When ordered CuInS₁.₅Se₀.₅ (C2) is calculated with PET-MAD-S 1.6+D3(BJ) (machine-learned potential), the formation energy per atom is -0.65 eV per atom.
When Co₆MoZr (Pmm2) is calculated with WC (remark: doubtful: it includes the strain energy of another functional's geometry), the formation energy per atom is -0.09 eV per atom.
When β-V₂BaP₄O₁₄ is calculated with PBE+U, the formation energy per atom is -2.87 eV per atom.
We ran DFT-PBEsol on LaSbIn₂O₆ (P3̄m1) and found that its formation energy per atom is -1.96 eV per atom.
We ran LDA+SOC on PtWSe₂Te₂ (P3m1) (remark: doubtful: it includes the strain energy of another functional's geometry) and found that its formation energy per atom is -0.10 eV per atom.
When ReW₂TaS₈ (Pmm2) is calculated with rVV10 (remark: doubtful: it includes the strain energy of another functional's geometry), the formation energy per atom is -0.82 eV per atom.
When ZrSiGe2 (P3m1) is calculated with DFT-PBEsol, the formation energy per atom is 0.21 eV per atom.
When SnZrSr₂O₆ (I4/m) is calculated with DFT-PBEsol (remark: doubtful: it includes the strain energy of another functional's geometry), the formation energy per atom is -2.86 eV per atom.
We ran vdW-DF-C09 on AlBN2 (Amm2) (remark: doubtful: it includes the strain energy of another functional's geometry) and found that its formation energy per atom is -1.21 eV per atom.
When Ga₂B₂N₃As (Pmm2) is calculated with PET-OMAD-S (machine-learned potential) (remark: doubtful: it includes the strain energy of another functional's geometry), the formation energy per atom is -0.33 eV per atom.
We ran DFT-PBEsol on GaCuOS (P3m1) and found that its formation energy per atom is -0.75 eV per atom.
When AgCoZr₂ (Amm2) is calculated with DFT (LDA) (remark: doubtful: it includes the strain energy of another functional's geometry), the formation energy per atom is -0.09 eV per atom.
We ran PET-OMat-S (machine-learned potential) on SnCs₂PCl (P6̄m2) and found that its formation energy per atom is -0.84 eV per atom.
When Mo4S6SeTe (P3m1) is calculated with MACE-MPA-0 (machine-learned potential) (remark: doubtful: it includes the strain energy of another functional's geometry), the formation energy per atom is -0.71 eV per atom.
When RhSc₆Te₂ (P6̄2m) is calculated with SevenNet-l3i5 (machine-learned potential), the formation energy per atom is -0.82 eV per atom.
We ran DFT-PBEsol on ordered Zr₀.₅Ti₀.₅C (P4/mmm) (remark: doubtful: it includes the strain energy of another functional's geometry) and found that its formation energy per atom is -0.82 eV per atom.
We ran PBE+D3(BJ) on potassium tetrafluoroargentate(II) (C2/m) (remark: doubtful: it includes the strain energy of another functional's geometry) and found that its formation energy per atom is -2.09 eV per atom.
We ran SevenNet-0 (machine-learned potential) on Zn₆S₅Se (P3m1) and found that its formation energy per atom is -0.79 eV per atom.
We ran PET-OMat-S (machine-learned potential) on Fe₇CoB₄ (Cmm2) and found that its formation energy per atom is -0.30 eV per atom.
When Al3NPAs (P3m1) is calculated with DFT-PBE, the formation energy per atom is -0.50 eV per atom.
We ran MACE-MPA-0 (machine-learned potential) on hexagonal lanthanum chloride and found that its formation energy per atom is -2.57 eV per atom. When LaCl3 (P63/m) is measured, the formation enthalpy is -1100 kJ/mol, or -2.86 eV/atom (298 K).
We ran PBE+D3(BJ) on ordered WS₁.₅Se₀.₅ (P3m1) and found that its formation energy per atom is -0.85 eV per atom.
We ran DFT-PBE on SnSSe (Imm2) (remark: doubtful: it includes the strain energy of another functional's geometry) and found that its formation energy per atom is -0.04 eV per atom.
When Zr₂PbBaO₆ (Pmm2) is calculated with SevenNet-l3i5 (machine-learned potential), the formation energy per atom is -2.82 eV per atom.
When YAlN2 (P3m1) is calculated with PET-OMat-S+D3(BJ) (machine-learned potential), the formation energy per atom is -1.37 eV per atom.
When TiSiO4 (P4122) is calculated with SevenNet-0 (machine-learned potential), the formation energy per atom is -2.94 eV per atom.
We ran DFT-PBE on Cs2GeCl3I3 (R3m) (remark: doubtful: it includes the strain energy of another functional's geometry) and found that its formation energy per atom is -1.15 eV per atom.
We ran DFT-r2SCAN on PbGeSi₄ (Imm2) (remark: doubtful: it includes the strain energy of another functional's geometry) and found that its formation energy per atom is 0.20 eV per atom.
We ran DFT-PBEsol on FeRuSi₄ (R3̄m) and found that its formation energy per atom is -0.36 eV per atom.
When TaMnSi (P-62m) is calculated with DFT-PBEsol, the formation energy per atom is -0.61 eV per atom.
We ran DFT (LDA) on ordered Mg₀.₂Cd₀.₈S₀.₈Se₀.₂ (I4̄m2) and found that its formation energy per atom is -0.81 eV per atom.
We ran PBE+D3(BJ) on ordered TlGaS₀.₂₅Se₁.₇₅ (P3m1) and found that its formation energy per atom is -0.32 eV per atom.